compound  symmetry  case  functional  workfunction [eV]
CrP2 (chromium diphosphide)  -  (100)-oriented film, approximately 7 Å thick, with W on the outermost Cr sites  PBEsol+SOC  4.63
Ni5Ti (0 1 0)  Cmmm  d_slab = 15.8 Å  PBEsol  4.70
SnTiZr  -  (001)-oriented film, around 8 Å in thickness, indices relative to the ordered structure's axes, outermost Sn exchanged for Si  HSE06  3.33
Al6PdLa2  -  (10-10)-oriented film, around 10 Å in thickness, indices relative to the ordered structure's axes, outermost Al exchanged for Ga  HSE06  3.05
YCuPb  P63mc  (10-10) surface, 15.8 Å film  LDA  4.64
Zn2Ca3Sr (1 1 0)  P4mm  d_slab = 7.9 Å  optPBE-vdW  3.03
Al3RhCa2 (10-10)  P63/mmc  d_slab = 4.8 Å  r2SCAN  2.93
AlPd3 (1 0 1)  I4/mcm  d_slab = 6.7 Å  HSE06  4.78